Within MACE-MPA-0 (machine-learned potential), Ta3Ru2Rh2Co5 in Pmm2 (-3% biaxial strain in the (001) plane) is found to have a volume per atom of 13.0 Å3/atom.

rocksalt CHf in Fm-3m (+1.12% [001]/[110] shear strain) was studied in DFT (LDA) (remark: without LO-TO splitting), where its top zone-centre optical mode equals 464 1/cm.

Within optB86b-vdW, orthorhombic N5V8 in Cmmm (fixed Nb8N5 cell) is found to have a computed Eg of 0.00 eV.

Within DFT-PBE, trigonal C5Si7 in P3m1 (+5.4% [1-100]/[0001] shear strain) is found to have an average DOS within approximately ±0.4 eV of the Fermi level of 0.180 states/eV per atom, an energy relative to the unstrained structure of 10.32 meV/atom and a shear stress τ of 5.033 GPa.

rhombohedral ordered PbS0.5Se0.5 in R-3m ((11-20)-plane biaxial strain: +3%) was studied in DFT-PBE, where its volume per atom equals 29.6 Å3/atom.

Within HSE06@PBE, La2YAl3O9 in Cmmm (+3% biaxial strain in the (001) plane) is found to have a computed min. direct gap of 4.863 eV.

Within MACE-MPA-0 (machine-learned potential), cubic ordered BaHf0.5Ti0.5O3 in Fm-3m is found to have a volume per atom of 14.0 Å3/atom.

Within DFT-PBEsol, orthorhombic CdLi2Sb2Sr in Pmc2_1 is found to have a B0 of 31 GPa.

Within DFT (LDA), rhombohedral HgS2Sn in R-3m is found to have a wavenumber of the lowest-lying optical phonon at the Brillouin zone centre (negative if imaginary) of 81.36 1/cm.

Within DFT-PBEsol, NdPd2Si2 in I4/mmm (+0.8% biaxial strain in the (001) plane) is found to have a magnetization M of 0.68 Bohr magnetons per atom.

Within DFT-PBEsol, Li2TaNbO6 in C2 (+3.6% uniaxial strain along [010]) (remark: doubtful) is found to have an effective mass of electrons of 2.27 mₑ.

orthorhombic GeMoSi3Zr in Amm2 was studied in vdW-DF, where its average DOS within approximately ±0.2 eV of the Fermi level equals 0.432 states/eV per atom.

Within DFT-r2SCAN, trigonal AlCHfNb in P-3m1 (ε_[0001] = +3%, uniaxial) is found to have an average transverse strain of -0.651 %.

Ge2Sc2Te5 in P3m1 was studied in optB88-vdW (remark: doubtful: it includes the strain energy of another functional's geometry), where its ΔE relative to the P-3m1 ordered structure (29% unlike pairs) equals 2.089 meV/atom.

monoclinic BiSbSeTe2 in P2_1/m (ε_[100] = -2.4%, uniaxial) was studied in PBE+D3(BJ), where its lattice parameter a equals 7.180 Å, its unit cell dimension b equals 4.271 Å, its c-axis length equals 10.19 Å, its D_calc equals 7.238 g/cc, its ⟨dNN⟩ equals 2.979 Å and its shortest Te–X distance (X in the first shell) equals 2.937 Å.

monoclinic AlBP2 in Pm was studied in DFT-PBE, where its lattice parameter a equals 6.208 Å, its unit cell dimension b equals 3.529 Å, its c-axis length equals 8.848 Å, its D_calc equals 2.563 g/cc, its ⟨dNN⟩ equals 2.085 Å and its angle β between the conventional lattice vectors a and c equals 90.40 deg.